{"formula": "Y2Co2Sn", "sg": "C2/c", "xc": "r2SCAN", "partial DOS of Y 4d states at EF per eV and Y atom": 0.35, "partial DOS of Co 3d states at EF per eV and Co atom": 0.53, "partial DOS of Sn 5s states at EF per eV and Sn atom": 0.019, "partial DOS of Sn 5p states at EF per eV and Sn atom": 0.22}
{"formula": "V4Ru3Pt2", "sg": "C2/m", "xc": "r2SCAN", "partial DOS of V 3d states at EF per eV and V atom": 0.94, "partial DOS of Ru 4d states at EF per eV and Ru atom": 0.52, "partial DOS of Pt 5d states at EF per eV and Pt atom": 0.29}
{"formula": "CrRh6Ga", "sg": "P4/mmm", "xc": "r2SCAN", "partial DOS of Cr 3d states at EF per eV and Cr atom": 0.83, "partial DOS of Rh 4d states at EF per eV and Rh atom": 0.85, "partial DOS of Ga 4s states at EF per eV and Ga atom": 0.11, "partial DOS of Ga 4p states at EF per eV and Ga atom": 0.11}
{"formula": "Hf4Co2In3Ga2", "sg": "P2/m", "xc": "r2SCAN", "partial DOS of Hf 5d states at EF per eV and Hf atom": 0.43, "partial DOS of Co 3d states at EF per eV and Co atom": 0.29, "partial DOS of In 5s states at EF per eV and In atom": 0.018, "partial DOS of In 5p states at EF per eV and In atom": 0.18, "partial DOS of Ga 4s states at EF per eV and Ga atom": 0.016, "partial DOS of Ga 4p states at EF per eV and Ga atom": 0.19}
{"formula": "SrGaAs", "sg": "Pnma", "xc": "r2SCAN+rVV10", "partial DOS of Sr 4d states at EF per eV and Sr atom": 0.021, "partial DOS of Ga 4s states at EF per eV and Ga atom": 0.025, "partial DOS of Ga 4p states at EF per eV and Ga atom": 0.050, "partial DOS of As 4s states at EF per eV and As atom": 0.004, "partial DOS of As 4p states at EF per eV and As atom": 0.035}
{"formula": "PrAgAl2", "sg": "R-3m", "xc": "r2SCAN", "partial DOS of Pr 5d states at EF per eV and Pr atom": 1.11, "partial DOS of Ag 4d states at EF per eV and Ag atom": 0.071, "partial DOS of Al 3p states at EF per eV and Al atom": 0.37}
{"formula": "Sc4RuCu", "sg": "P4/mmm", "xc": "r2SCAN", "partial DOS of Sc 3d states at EF per eV and Sc atom": 0.60, "partial DOS of Ru 4d states at EF per eV and Ru atom": 0.10, "partial DOS of Cu 3d states at EF per eV and Cu atom": 0.16}
{"formula": "Y2ScAl", "sg": "Imm2", "xc": "r2SCAN", "partial DOS of Y 4d states at EF per eV and Y atom": 1.03, "partial DOS of Sc 3d states at EF per eV and Sc atom": 0.99, "partial DOS of Al 3p states at EF per eV and Al atom": 0.36}
{"formula": "MgScTa2N4", "sg": "P2/m", "xc": "r2SCAN", "partial DOS of Sc 3d states at EF per eV and Sc atom": 0.27, "partial DOS of Ta 5d states at EF per eV and Ta atom": 0.81, "partial DOS of N 2p states at EF per eV and N atom": 0.13}
{"formula": "BaNi2Cu3", "sg": "Cmcm", "xc": "r2SCAN", "partial DOS of Ba 5d states at EF per eV and Ba atom": 0.53, "partial DOS of Ni 3d states at EF per eV and Ni atom": 1.11, "partial DOS of Cu 3d states at EF per eV and Cu atom": 0.19}
{"formula": "Y5GaSe5", "sg": "C2/m", "xc": "r2SCAN+rVV10", "partial DOS of Y 4d states at EF per eV and Y atom": 0.13, "partial DOS of Ga 4s states at EF per eV and Ga atom": 0.001, "partial DOS of Ga 4p states at EF per eV and Ga atom": 0.37, "partial DOS of Se 4p states at EF per eV and Se atom": 0.032}
{"formula": "D022 ZrAl3", "xc": "r2SCAN", "partial DOS of Zr 4d states at EF per eV and Zr atom": 0.74, "partial DOS of Al 3p states at EF per eV and Al atom": 0.14}